Computed values

compound; space group; case; method; remark; result
clean (0001) face of hexagonal-phase La2O3; -; "top La atom (originally bonded to 6 O) carrying 2 tfac (the surface has 2 H on its O atoms; tfac = trifluoroacetylacetonate), 1.20 nm² cell"; r2SCAN+rVV10; crowded by its periodic images; "atomic charge of La from Bader analysis 2.17 e; total Bader charge of the ligands -1.74 e; outward movement of the La atom 0.06 Å; shortest La–surface bond length 2.33 Å; number of unbroken bonds between the La atom and the surface 5"
LaCl3(10-10); -; "top La atom (originally bonded to 8 Cl) carrying 1 tfac (the surface has 1 Cl fewer; tfac = trifluoroacetylacetonate), 1.96 nm² cell"; r2SCAN+rVV10; -; "atomic charge of La from Bader analysis 2.17 e; total Bader charge of the ligands -0.70 e; outward movement of the La atom 0.02 Å; shortest La–surface bond length 2.90 Å; number of unbroken bonds between the La atom and the surface 7"
InAl3P4; P-43m, no. 215; point defect La(In), an ordered alloy; DFT (r2SCAN); -; Bader charge of the La atom in charge state 0 1.70 e